DFT results

With rev-vdW-DF2, we obtain for cyclic C(CH₂CH₃)(O)CHCCHCH adsorbed on the Ir(100) surface a shortest bond from adsorbate O to surface Ir of 2.11 Å, a shortest bond from adsorbate C to surface Ir of 2.07 Å, a longest C-C bond length within the adsorbate of 1.56 Å and a C-O bond length within the adsorbate of 1.50 Å.